## CdLi₂Se₄Si (Pmn2₁, no. 31)
HSE06+D3 results
net spin moment: 0.00 μ_B/atom